DFT results

When Li₂CeHgSe₄ [P2/m] is calculated with HSE, the computed smallest direct gap is 0.97 eV, the computed band gap with SOC is 0.86 eV and the computed direct gap Eg,dir with spin-orbit coupling included is 0.86 eV.
We ran r²SCAN+rVV10 shifted to the HSE06 gap on Rb₂PdSe₂ [Immm] and found that its computed E_onset − Eg is 0.69 eV, its E_onset (direct absorption, α = 10/μm) is 2.85 eV, its α_direct at λ = 589 nm is 0.00 per μm and its ideal solar cell efficiency η (thickness L = 0.5 μm, direct absorption) is 7.8 %.
When Li₂RhGa [F4̄3m] is calculated with r²SCAN, the rhodium 4d occupation number per atom is 8.6, the barycentre of the filled part of the Rh 4d band referenced to the Fermi energy is -2.23 eV, the gallium 4s occupation number per atom is 1.3, the barycentre of the filled part of the Ga 4s band referenced to the Fermi energy is -6.78 eV, the gallium 4p occupation number per atom is 2.4 and the barycentre of the filled part of the Ga 4p band referenced to the Fermi energy is -2.71 eV.
We ran r²SCAN+U on CuFe₂V₃O₁₂ [P1̄] and found that its electron effective mass at 18° from the a axis is 22 m₀ and its electron m* at 16° relative to [111] is 49 m₀.